First-principles data

Compound; Space group; System; Theory; Remark; Result
Ti2Se3; P21/m; -; DFT-LDA; doubtful: it includes the strain energy of another functional's geometry; ΔHf -1.2 eV per atom
AgAl₂CuSe₄; I4̄2m; Zn substituting for Al, x_Zn = 25%; MS2; -; "calculated widest band gap in the vicinity of the Fermi level 1.112 eV; calculated gap between the highest occupied and lowest unoccupied levels 0.000 eV"
In2Ga4As3Sb3; P31m; Pb substituting for In, 1 in 6; HISS; doubtful; "net spin magnetisation per cell 0.500 Bohr magnetons; largest atomic spin magnetic moment 0.059 Bohr magnetons"
Pb₂SrTe₃; Immm; -; GGA-PBEsol; -; compression modulus 41 GPa
wurtz-stannite Cu₂MgS₄Si; -; In substituting for Si, substituted fraction x = 1/4; PET-OMat-S+D3(BJ) (machine-learned potential); -; substitution energy E_sub 0.9 eV
iron trigallide; P4₂/mnm; Li substituting for Fe, substituted fraction x = 1/8; GGA-PBEsol; doubtful; "net spin magnetisation per cell 0.333 Bohr magnetons; largest atomic spin magnetic moment 0.072 Bohr magnetons"
Ge₃NiSr(100) surface; I4mm; 8.7-Å-thick slab; rev-vdW-DF2; -; calculated electronic band gap 0.0 eV
I₄Na₂Pb; Cmmm; Ga substituting for Pb, substituted fraction x = 1/4; rMS-RPBEl; -; "net spin magnetisation per cell 1.002 Bohr magnetons; largest atomic spin magnetic moment 0.323 Bohr magnetons"
AuRuTi₂(110) surface; P4/mmm; 6.4-Å-thick slab; HSE12s+SOC; -; density of states within about 0.2 eV of the Fermi energy 0.641 states/eV per atom
CaMgP₂Se₆; R3; two-dimensional crystal, 3-layer-thick film; MACE-MPA-0+D3(BJ) (machine-learned potential); -; cleavage energy 0.3 J m-2
Au₃Bi₂In₂(110) surface; C2/m; 8.1-Å-thick slab; GGA-PBEsol; -; density of states within about 0.2 eV of the Fermi energy 0.495 states/eV per atom
Cu₅Ni₂Pt; I4/mmm; -; EAM (force field); without LO-TO splitting; ω_max(Γ) 293 cm-1
CoSc₂Si₂(100) surface; P4/mbm; 6.1-Å-thick slab; r²SCAN+rVV10; -; E_surf 2.0 J m-2
S₅Sc₅Se(100) surface; C2/m; 16.4-Å-thick slab; r²SCAN; -; density of states within about 0.2 eV of the Fermi energy 0.362 states/eV per atom
HfRh6Ge3P; P-6m2; neutral Rh vacancy (11-fold site), 33-atom cell; r²SCAN+D3(BJ)+SOC; -; density of states within about 0.4 eV of the Fermi energy 0.423 states/eV per atom
CuGa₂Pd₃; C2/c; Au substituting for Cu, substituted fraction x = 1/4; HSE; -; density of states within about 0.4 eV of the Fermi energy 0.210 states/eV per atom
BiGaSr; Pnma; neutral Ga antisite on the Bi site, supercell size: 24 atoms; MS1; -; density of states within about 0.4 eV of the Fermi energy 0.289 states/eV per atom
Al₃Se₄; C2/m; -; rev-vdW-DF2; -; "cell parameter a 6.472 Å; cell length b 3.725 Å; cell length c 12.56 Å; D_calc 4.419 g/cc; nearest-neighbor distance averaged over all atoms 2.534 Å; average distance from Se to its 3 nearest neighbors 2.546 Å"
KLiS(112̄0) surface; P6₃/mmc; 8.3-Å-thick slab; BEEF-vdW; -; E_vac − E_CBM 2.3 eV
Nb3Mo3Al2C4; P3m1; neutral Al interstitial, 48-atom cell, from the pure elements; r²SCAN-L; doubtful: it includes the strain energy of another functional's geometry; energy of formation 2.0 eV
Al₃Ni₂Pt(101̄0) surface; P3̄m1; 3.6-Å-thick slab; MACE-MPA-0 (machine-learned potential); -; E_surf 1.7 J m-2
AlAsGa₃N₃; Pm; neutral N vacancy (site 4 of 6), supercell size: 32 atoms; GGA-PBEsol; -; density of states within about 0.4 eV of the Fermi energy 0.089 states/eV per atom
AlIn₅PSb₅; P1; -; HSE; -; "calculated widest band gap in the vicinity of the Fermi level 0.367 eV; calculated gap between the highest occupied and lowest unoccupied levels 0.367 eV"
LiBaAlF6; P312; (11-20) surface, 7.7 Å film; vdW-DF-C09; -; E_vac − E_CBM 1.5 eV